DFT results

| crystal | space group | case | theory | remark | result |
|---|---|---|---|---|---|
| CdZn2As2 | P-42m, tetragonal | - | PBE | doubtful | near-Fermi-level density of states (DOS, window half-width ≈ 0.2 eV) 0.157 states/eV per atom |
| CrSbI | P-6m2, hexagonal | lattice parameters set to WSbI values | optB88-vdW | - | near-Fermi-level density of states (DOS, window half-width ≈ 0.2 eV) 0.879 states/eV per atom; spin polarisation in the vicinity of the Fermi level 10.20 %; highest spin moment of any atom 3.195 μB |
| CoPd2NiGe4 | Pm, monoclinic | (001) in-plane biaxial strain of -0.5% | PBE | - | near-Fermi-level density of states (DOS, window half-width ≈ 0.2 eV) 0.331 states/eV per atom; strain energy E_s 0.515 meV per atom; half-trace of the in-plane stress tensor (compression negative) -1.028 GPa |
| CuInO2 | P3m1 | -1.5% biaxial strain in the (0001) plane | PBE | - | near-Fermi-level density of states (DOS, window half-width ≈ 0.2 eV) 0.451 states/eV per atom; average band velocity magnitude at E_F 1.858 10⁵ m/s; strain energy E_s 3.525 meV per atom; half-trace of the in-plane stress tensor (compression negative) -2.686 GPa |
| Ti2CN | P4/mmm, tetragonal | - | WC | - | near-Fermi-level density of states (DOS, window half-width ≈ 0.2 eV) 0.318 states/eV per atom; average band velocity magnitude at E_F 5.928 10⁵ m/s |
| HfAlN | P31m, trigonal | - | PBE | - | near-Fermi-level density of states (DOS, window half-width ≈ 0.2 eV) 0.346 states/eV per atom |
| MoPAs | Cm, monoclinic | +0.8% [100] uniaxial strain | PBE | - | near-Fermi-level density of states (DOS, window half-width ≈ 0.2 eV) 0.322 states/eV per atom; strain energy E_s 0.920 meV per atom; tension-positive uniaxial stress 2.230 GPa |
| HfCoIr2Si4 | Pm, monoclinic | (001) in-plane biaxial strain of -1.5% | PBEsol | - | near-Fermi-level density of states (DOS, window half-width ≈ 0.2 eV) 0.372 states/eV per atom; strain energy E_s 6.869 meV per atom; half-trace of the in-plane stress tensor (compression negative) -5.252 GPa |
| InFeO3 | R-3c | on the lattice of InAlO3 | r2SCAN | - | near-Fermi-level density of states (DOS, window half-width ≈ 0.2 eV) 0.412 states/eV per atom; spin polarisation in the vicinity of the Fermi level -42.36 %; highest spin moment of any atom 3.809 μB |
| cubic perovskite barium ruthenate | - | lattice parameters set to BaFeO3 values | RPBE | doubtful | near-Fermi-level density of states (DOS, window half-width ≈ 0.2 eV) 0.505 states/eV per atom; highest spin moment of any atom 1.219 μB |
| NaSn2As2 | R-3m, rhombohedral | (0001) in-plane biaxial strain of -0.75% | r2SCAN | - | near-Fermi-level density of states (DOS, window half-width ≈ 0.2 eV) 0.277 states/eV per atom; strain energy E_s 1.136 meV per atom; half-trace of the in-plane stress tensor (compression negative) -0.932 GPa |
| HfZrAs3Se | P4mm, tetragonal | (110) in-plane biaxial strain of +3% | PBE | - | near-Fermi-level density of states (DOS, window half-width ≈ 0.2 eV) 0.201 states/eV per atom; strain energy E_s 24.84 meV per atom; half-trace of the in-plane stress tensor (compression negative) 6.283 GPa |
| WRuIrCo | Pmmm, orthorhombic | lattice parameters set to NbRuIrCo values | RPBE | - | near-Fermi-level density of states (DOS, window half-width ≈ 0.2 eV) 0.616 states/eV per atom; average band velocity magnitude at E_F 4.152 10⁵ m/s; highest spin moment of any atom 0.000 μB |
| Co2InBi | P21 | at 4 GPa | PBEsol | doubtful | near-Fermi-level density of states (DOS, window half-width ≈ 0.2 eV) 0.696 states/eV per atom |
| Ga3NPAs | P3m1 | +2.4% biaxial strain in the (11-20) plane | PBEsol | - | near-Fermi-level density of states (DOS, window half-width ≈ 0.2 eV) 0.089 states/eV per atom; strain energy E_s 10.55 meV per atom; half-trace of the in-plane stress tensor (compression negative) 3.739 GPa |
| Sc3SnGe | Pm-3m, cubic | - | r2SCAN | - | near-Fermi-level density of states (DOS, window half-width ≈ 0.2 eV) 0.549 states/eV per atom |